InVO4 (Pnc2), on the lattice of InNbO4
functional: DD-PBE0
computed band gap: 3.6 eV

ZnMg$_2$C$_3$N$_6$ (C2/m, No. 12), at 4 GPa
functional: r²SCAN
distance from nitrogen to the furthest atom in its first coordination sphere: 1.221 angstrom
volume strain ε$_V$: -3.584 %

Al$_3$P$_2$Sb (I-4m2, No. 119), -1% biaxial strain in the (001) plane
functional: r²SCAN
unit cell dimension a: 3.995 angstrom
c: 17.26 angstrom
mass per unit volume: 3.191 g/cm^3
average nearest-neighbour interatomic distance: 2.431 angstrom
shortest Sb–neighbor distance in the first coordination shell: 2.600 angstrom
distance from antimony to the furthest atom in its first coordination sphere: 2.600 angstrom

V2Ni2PtPd (Pmm2), -1.5% biaxial strain in the (100) plane
functional: AM05
average volume per atom: 12 Å³ per atom

TeSe$_3$O$_{12}$ (P2, No. 3)
functional: GGA-PBEsol
highest Γ-point phonon frequency of the simulation cell: 732.6 1/cm
mixing enthalpy with respect to Pnna TeO$_3$ and Pnna SeO$_3$: 8.471 meV atom⁻¹
directional harmonic mean hole mass ⟨1/m$_h$*⟩⁻¹: 2.158 m_0

K2HgGeSe4 (I-42m)
functional: B1WC
computed band gap: 2.5 eV

ZrHfCa$_2$P$_4$ (P2/m, No. 10)
functional: MS-PBEl
computed band gap: 0.0 eV

NiRhLaP$_2$ (I-4m2, No. 119)
functional: PBEsol+DMFT
max. long-lived d moment (PM state): 0.113 μ_B
maximum instantaneous local moment of a d shell: 1.167 μ_B
quasiparticle mass enhancement: 1.201

rock-salt ZnO
functional: G0W0+BSE
refractive index at 589 nm including excitonic effects: 2.174
expt.: ZnO (wurtzite, P63mc): refractive index = 2.029 (300 K, one of two principal indices)

In$_4$SbAs$_5$ (Imm2, No. 44), on the lattice of In4GaAs5
functional: GGA-PBEsol
density of states N(E) averaged over approximately E$_F$ ± 0.2 eV: 0.182 states/eV per atom

elpasolite AlKCs$_2$F$_6$ (Fm-3m, No. 225)
functional: LDA
computed smallest valence-to-conduction band gap at the same k-point: 7.359 eV

CaAgAs (F-43m)
functional: M05-2X
computed band gap: 2.8 eV

L12 NbRu3 (Pm-3m), -2.4% biaxial strain in the (111) plane, other dimensions held
functional: HSE
remark: without LO-TO splitting
highest-frequency Γ mode without LO–TO splitting: 243 1/cm

Zn$_2$Hg$_2$CdS$_5$ (R3m, No. 160)
functional: mBJ
computed band gap: 1.7 eV

Cd$_4$SnSe$_2$Te$_3$ (R3m, No. 160)
functional: GGA-PBEsol
lowest zone-centre optic mode frequency (negative when imaginary): 35.44 1/cm

Cu$_2$MgSiSeTe$_3$ (Cm, No. 8)
functional: HSE
computed band gap: 1.7 eV

Zn$_2$CdS$_3$ (P3m1, No. 156), at 1.5 GPa
functional: HSE
computed band gap: 2.6 eV

TaK$_3$SeTe$_3$ (R3m, No. 160)
functional: HSE
formation energy: -1.0 eV atom⁻¹

AgMgCsS$_2$ (Cmme, No. 67), -1.5% biaxial strain in the (010) plane
functional: HSE
computed band gap: 3.3 eV

NaKCs$_2$OAt$_2$ (Immm, No. 71)
functional: HSE
formation energy: -1.4 eV atom⁻¹

MgHgSe$_2$ (P3m1, No. 156)
functional: r²SCAN
remark: without LO-TO splitting
highest-frequency Γ mode without LO–TO splitting: 297 1/cm

ScTaC2 (R-3m)
functional: HSE
average volume per atom: 12 Å³ per atom

Nb$_3$Ta$_3$As$_3$Sb$_2$P (C2, No. 5)
functional: PET-MAD-S 1.6 (machine-learned potential)
remark: without LO-TO splitting
highest-frequency Γ mode without LO–TO splitting: 345 1/cm

ZnHfN2 (P3m1)
functional: r²SCAN
unit cell dimension a: 3.239 angstrom
c: 5.280 angstrom
mass per unit volume: 9.410 g/cm^3
average nearest-neighbour interatomic distance: 2.029 angstrom
shortest Zn–neighbor distance in the first coordination shell: 1.934 angstrom
distance from zinc to the furthest atom in its first coordination sphere: 2.137 angstrom

NbY$_2$KO$_6$ (C2/m, No. 12)
functional: WC
computed band gap: 3.8 eV

Ge$_5$S$_4$Te (C2/m, No. 12)
functional: r²SCAN
average of the 6 shortest interatomic distances from the Ge site: 2.789 angstrom

CuTi$_2$Ge (P4/mmm, No. 123), +1% biaxial strain in the (001) plane, other dimensions held
functional: r²SCAN
average nearest-neighbour interatomic distance: 2.746 angstrom
shortest Ti–neighbor distance in the first coordination shell: 2.746 angstrom
distance from titanium to the furthest atom in its first coordination sphere: 2.813 angstrom

CuAlSiO4 (Imma)
functional: HSE12s
computed band gap: 2.8 eV

Ti$_4$C$_2$PSe (P-6m2, No. 187)
functional: MACE-MPA-0 (machine-learned potential)
lowest zone-centre optic mode frequency (negative when imaginary): 130.8 1/cm

Ta3FeRh2 (P4/mmm)
functional: GGA-PBEsol
average volume per atom: 15 Å³ per atom

TiNaCsO$_3$ (Cmcm, No. 63)
functional: MACE-MPA-0 (machine-learned potential)
formation energy: -2.5 eV atom⁻¹

B6AsN5 (P31m)
functional: r²SCAN
directionally averaged lattice thermal conductivity κ$_L$ at 300 K: 97.68 W/mK
lattice thermal conductivity κ$_⊥$ (normal to c) at 300 K: 98.16 W/mK
c-axis lattice thermal conductivity at 300 K: 96.72 W/mK
lattice thermal conductivity (κ$_{xx}$ + κ$_{yy}$ + κ$_{zz}$)/3 at 300 K with one isotope per element: 108.2 W/mK